DFT results

At the rev-vdW-DF2 level, the reaction cyclo[C(CH2CH2)CHCHCHCH]* + O* → cyclo[C(CH2CH)CHCHCHCH]* + OH* on Ir(100) (remark: this method missed its lab check; a lower minimum lies just before the saddle) shows a ΔE‡ from the separately adsorbed reactants of 0.66 eV. At the r2SCAN+rVV10//rev-vdW-DF2 level, the Langmuir–Hinshelwood step CH3OH* + Cl* → CH3O* + HCl* on the (0001) surface of Ru precovered with 5.9 Cl per nm² (A = 1.02 nm²) (remark: the same calculation in rev-vdW-DF2 missed its lab check on clean surfaces' barriers; the saddle has no imaginary mode on a rigid slab; the barrier may be too low, as DFT didn't follow the whole path; DFT didn't follow the whole path; the saddle is mainly another motion than the bond's breaking) shows a ΔE‡ from the separately adsorbed reactants of 1.77 eV and a reverse barrier referenced to the products adsorbed separately of 0.68 eV. According to optB88-vdW//rev-vdW-DF2, the reaction Rh(hfac)(CO)2* + O* → Rh(CO)2* + CF3C(O)2CHC(CF3)O* on Rh(111) precovered with 7.6 O per nm² (1.57 nm² cell, hfac: hexafluoroacetylacetonate) (remark: the same calculation in rev-vdW-DF2 missed its lab check on clean surfaces' barriers; the layer rearranges into a higher form than its reference, and a lower one may exist; the layer has a lower arrangement that the search missed; the search may have missed a lower arrangement of the layer; the barrier may be too low, as DFT didn't follow the whole path; DFT didn't follow the whole path) has a ΔE‡ from the separately adsorbed reactants of 2.02 eV.